An In atom (bonded to 5 O and 1 H; to 6 O without the defect; 2.00 Å from the defect) at an O vacancy holding one H (charge +1; as H on metal; the missing O was bonded to 2 In and 2 Zn; nearest metals In at 2.0 Å, Zn at 2.2 Å, In at 2.3 Å, Zn at 2.6 Å and In at 3.4 Å) in amorphous indium gallium zinc oxide with an atomic ratio of In:Ga:Zn = 4:2:3 was studied in r²SCAN (remark: such values missed their lab check, which had only other elements; a learned potential made the glass), where its quadrupole coupling C_Q of ¹¹⁵In equals 144 MHz and its field-gradient asymmetry η equals 0.56. Within LAK on r2SCAN geometries, an In atom (with a share of the trapped electrons; neighbours O at 2.05, 2.15, 2.21 and 2.24 Å; nearest metal Ga at 2.60 Å; 4.67 Å from the defect) at an O vacancy holding one H (charge -1; as H on metal; the missing O was bonded to 2 In, 1 Ga and 1 Zn; nearest metals In at 2.0 Å, Zn at 2.0 Å, Ga at 2.5 Å, In at 2.6 Å and Zn at 3.1 Å) in amorphous In-Ga-Zn oxide (In:Ga:Zn = 1:3:6) (remark: such values missed their lab check, which had only other elements; a learned potential made the glass; the structure isn't a minimum in HSE06; metals trap two of the electrons, and in HSE06 such forms are almost never as stable as charge +1; includes a lasting rearrangement of the glass; the sign means little, as η is near 1) is found to have a quadrupole coupling C_Q of ¹¹⁵In of 157 MHz and a field-gradient asymmetry η of 0.95. An In atom (bonded to 5 O at 2.05 to 2.20 Å) in amorphous InGaO_x (In/Ga = 1/2) (non-defective cell, melt-quench realization 2) was studied in LAK on r2SCAN geometries (remark: such values missed their lab check, which had only other elements; a learned potential made the glass), where its quadrupole coupling C_Q of ¹¹⁵In equals -249 MHz. An In atom (neighbours O at 2.05, 2.11, 2.15, 2.17 and 2.20 Å; nearest metal Zn at 3.01 Å; 2.26 Å from the defect) at an O vacancy (charge +2; the missing O was bonded to 2 In, 1 Ga and 1 Zn; nearest metals In at 2.3 Å, In at 2.3 Å, Zn at 2.5 Å, Ga at 2.9 Å and Ga at 3.2 Å) in InGaZnO4 with an amorphous structure was studied in r²SCAN (remark: such values missed their lab check, which had only other elements; a learned potential made the glass), where its quadrupole coupling C_Q of ¹¹⁵In equals 323 MHz and its field-gradient asymmetry η equals 0.60.